Simulation summary

At the HSE06 level, neutral antisite titanium on the nickel sublattice in TiRuNiAl (space group F-43m) (32-atom cell) shows a density of states within about 0.4 eV of the Fermi level of 0.473 states/eV per atom. At the r2SCAN level, a neutral chromium monovacancy in Cr$_3$N (space group P312) (24-atom cell) shows a density of states within about 0.4 eV of the Fermi level of 0.921 states/eV per atom. According to LDA, a neutral Al vacancy (next to 10 Al and 1 Mn) in MnCoAl12 (space group Amm2) (42-atom cell, from the pure elements) (remark: doubtful: it includes the strain energy of another functional's geometry) has a formation energy of 0.57 eV. At the r2SCAN level, PtSn$_2$(1 0 0) surface (space group P2$_1$/c) (12.1 Å film) shows a work function of 4.32 eV.